First-principles data

Calculations on a surface Zr atom (bonded to 6 O, and to Cl of the adsorbate; 1.6 Å below the adsorbate-free surface's top heavy atom; one of 2 alike) beside reacted SiHCl3 (split into Cl2HSi (on O and Zr) and Cl (on Zr)) on ZrO<sub>2</sub>(-111) (monoclinic, hydroxylated, bridging OH at 4.5 nm⁻²) (coverage = 0.75/nm2) with PBEsol ΔSCF on r²SCAN+rVV10 geometries (remark: its lab check passed, but had no case like this; its calibration, in a metal, may not carry over; other products may be lower; less sure for a transition metal in a compound) yield a core-level Zr 3d5/2 binding energy (from the vacuum level of the adsorbate-free surface, calibrated to one measured line) of 185.93 eV.